Calculated properties

[DD-r2SCANH] SnSi2O6 in Ima2: calculated electronic band gap = 7.65 eV
[PBEsol] Rb3Li2I5 in Immm: transverse sound velocity v_t of the polycrystalline aggregate = 1.351 km/s, Debye temperature Θ_D from the average sound velocity = 134.7 K